1. MoSe8W3 in #44, (001) in-plane biaxial strain of +1%: PBE+D3(BJ) (remark: doubtful) electron effective mass m* 0.51 m_e
2. tetragonal WO3 in P4/ncc, +3.6% biaxial strain in the (001) plane, other dimensions held: WC (remark: doubtful) electron effective mass m* 0.23 m_e [lab value: unstrained WO3 (P21/c): electron mass = 0.9 m_e (298 K, approximate value)]
3. HfZr2SiO8 in I-4: DFT (PBEsol) electron effective mass m* 2.85 m_e
4. Al2AsP in #8, (001) in-plane biaxial strain of -1.6%: DFT (PBE) (remark: doubtful) electron effective mass m* 0.32 m_e
5. ScAl3O6 in R-3: DFT (PBEsol) electron effective mass m* 1.09 m_e
6. Mo3Te8W in #44, -1.5% (010) biaxial strain, out-of-plane dimension fixed: rev-vdW-DF2 (remark: doubtful) electron effective mass m* 0.43 m_e
7. CrO6W in #35, constrained to the WMoO6 lattice: DFT (PBE) (remark: doubtful) electron effective mass m* 1.20 m_e
8. BGa2P3 in #9: DFT (PBE) electron effective mass m* 0.29 m_e
9. HPbOCl in Pnma, +2.25% shear strain between [001] and [010]: rev-vdW-DF2 electron effective mass m* 0.86 m_e
10. Li2TaNbO6 in R3: DFT (r2SCAN) (remark: doubtful) electron effective mass m* 1.20 m_e
11. Cl2KNa in #164: DFT (PBE) electron effective mass m* 0.43 m_e
12. demicheleite-(Br) (bismuth sulfobromide), uniaxial strain ∥ [010]: +2.4%: r²SCAN+rVV10 electron effective mass m* 0.43 m_e